First-principles data

Calculations on a (101) slab of CuO (P4_2/mmc) (10.1-Å-thick slab) with BLYP yield an electron work function of 5.32 eV. As measured, CuO (C2/c) has a work function of 5.34 eV (photoemission). With PBE, we obtain for an indium-on-lead substitution (site 1 of 2) in Pb2TiSnO6 (P4mm) (1-in-8 replacement) a unit-cell edge length a of 3.889 Å, a c-axis lattice parameter of 9.882 Å, a mean dopant–neighbour distance over the 4 closest atoms of 2.253 Å and a lattice volume change on a per-atom basis of 1.408 %.